First-principles data

OFR2 predicts that PaFeCo4 (P-6m2) has a formation energy of -0.1 eV per atom.
r2SCAN meta-GGA gives orthorhombic MgN3Zr2 (Pnma, orthorhombic) a formation energy of -1.7 eV per atom.